interstitial H near the interface of SiO2 on Si(111), 0.8 Å into the Si from interface 1, bonded to 2 Si at charge +1, bonded to 1 Si at charge -1
functional: r²SCAN
remark: one site in one model; its depth differs with its charge; the same calculation in HSE06 missed its lab check
transition level above valence band of Si (+1/-1): 0.69 eV